Calculated properties

Formula	Case	Method	Remark	Thermochemical threshold energy at 0 K [eV]
C2H4⁺ + Co(C2H4) + 2e⁻ fragmentation channel of gas-phase Co(C2H4)2 under electron impact	-	CCSD(T)//ωB97X-D3(BJ)	not checked against measurements; a ground state's spin is unsure	12.42
the gas-phase dissociative ionization e⁻ + BCl2(dmae) → BCl(dmae)⁺ + Cl + 2 e⁻	dmae: 2-dimethylaminoethoxo	PBE0-D3(BJ)//ωB97X-D3(BJ)	not checked against measurements	9.40
gas-phase electron-impact dissociative ionization e + CrO2Br2 → CrO2Br⁺ + Br + 2e	-	B2GP-PLYP-D3(BJ)//ωB97X-D3(BJ)	not checked against measurements; a ground state's spin is unsure	12.71
gas-phase dissociative ionization e⁻ + SiMe(OMe)2 → Si(OMe)2⁺ + CH3 + 2 e⁻	-	B2GP-PLYP-D3(BJ)//ωB97X-D3(BJ)	not checked against measurements	10.09